HSE predicts that Mg on Si's site in 3C-SiC (space group F-43m) (3C polytype, charge +1, spin 3/2, about Td symmetry, nucleus: C with 4 Si at 1.88 to 1.89 Å, 2.92 Å from the atom with the most spin, mean of 12 alike) has a ¹³C isotropic hyperfine parameter a$_{iso}$ of 3.29 MHz, a b(¹³C) (where A∥ = a + 2b) of 1.96 MHz, a spin density integrated over the atom's Voronoi cell of 0.051 electrons, an atomic s spin population ρ$_{s}$ (PAW sphere) of 0.002 electrons and a p-projected spin magnetization within the atom's PAW sphere of 0.031 electrons.